| Crystal | Space group | System | Method | Remark | Isotropic part of the ¹³⁹La hyperfine tensor [MHz] | Axial component T of the ¹³⁹La A-tensor (A∥ = a<sub>iso</sub> + 2T) [MHz] |
|---|---|---|---|---|---|---|
| hexagonal La<sub>2</sub>O<sub>3</sub> | P-3m1 | Al at the La position paired with N at the O position (Al<sub>La</sub>–N<sub>O</sub>), charge +2, spin 1/2, on the O site with 4 La at a mean 2.39 Å, about C1 symmetry, nucleus: La with 6 O at 2.31 to 2.70 Å and 1 N at 2.65 Å, 2.65 Å from the atom with the most spin | HSE06 | the isotropic part lacks core polarization | -6.00 | 3.60 |